Calculated properties

crystal	symmetry	system	method	average volume per atom [Å3/atom]
CsKAgSb	P21/m	-1.2% biaxial strain in the (001) plane	HSE	38.4
tantalum arsenide	I41md	at 4 GPa	optB88-vdW	17.4
VMo	P4/mmm	3 + 3 superlattice	HISS	14.1
ordered Sn0.25Si0.25Ge0.5	P3m1	at 3 GPa	GGA-PBEsol	23.7